First-principles data

| Compound | Symmetry | Case | Method | Result |
|---|---|---|---|---|
| PbSi2 | P3m1 | on the lattice of SnSi2 | DFT (PBEsol) | average nearest-neighbor distance 2.437 angstrom; ⟨d_NN⟩ (Pb site, 4-fold coordination) 2.715 angstrom |
| Mg2GeSiO6 | Cc | +3% shear strain between [100] and [010] | DFT (PBEsol) | average nearest-neighbor distance 1.746 angstrom; minimum first-shell distance around O 1.609 angstrom; maximum distance from O to its first-shell neighbors 1.801 angstrom |